Compound; System; Method; Remark; log₁₀ k (T = 200 °C, k in s⁻¹); log₁₀ k (T = 300 °C, k in s⁻¹); log₁₀ k (T = 400 °C, k in s⁻¹)
inward diffusion of B at the Ru(10-10) surface; 1.4 B atoms/nm², from its most stable site up to 2.15 Å deep to that 2.15 to 4.3 Å deep; r²SCAN+rVV10 + harmonic transition-state theory on rescaled rev-vdW-DF2 geometries and vibrations; "not checked against measurements; a host atom moved far off its site"; -15.3; -10.4; -6.9